Simulation summary

crystal	symmetry	system	theory	result
CdN₂Si	R3m, #160	-	GGA-PBE	minimum optical phonon frequency ω_min at the Γ point (imaginary modes negative) 116.8 cm^-1
BaO₆SrZr₂	Amm2, #38	with the lattice vectors of BaSrTi₂O₆	GGA-PBEsol	minimum optical phonon frequency ω_min at the Γ point (imaginary modes negative) 63.48 cm^-1; orientationally averaged electronic relative permittivity εr,∞ 4.870; mean long-wavelength refractive index 2.207
ordered Cd₀.₅Zn₀.₅O	P3m1, #156	with the lattice vectors of HgZnO₂	GGA-PBEsol	minimum optical phonon frequency ω_min at the Γ point (imaginary modes negative) 69.37 cm^-1
AlO₃Sc	R3c, #161	-	DFT-LDA	minimum optical phonon frequency ω_min at the Γ point (imaginary modes negative) 244.8 cm^-1
rocksalt SbSn	-	under uniaxial strain of -0.5% in the [001] direction	MACE-MPA-0 (machine-learned potential)	minimum optical phonon frequency ω_min at the Γ point (imaginary modes negative) 52.87 cm^-1
O₆PbSnSrZr	F4̄3m, #216	-	GGA-PBEsol	minimum optical phonon frequency ω_min at the Γ point (imaginary modes negative) -169.2 cm^-1; orientationally averaged electronic relative permittivity εr,∞ 5.437; mean long-wavelength refractive index 2.332; extraordinary minus ordinary refractive index 0.000
Al₂O₃	R3m, #160	-3% biaxial strain parallel to (0001)	r2SCAN meta-GGA	minimum optical phonon frequency ω_min at the Γ point (imaginary modes negative) 203.6 cm^-1
CdK₄P₂	R3̄m, #166	uniaxial ε_[0001] = +3%, ε⊥ = 0	DFT-LDA	minimum optical phonon frequency ω_min at the Γ point (imaginary modes negative) 56.41 cm^-1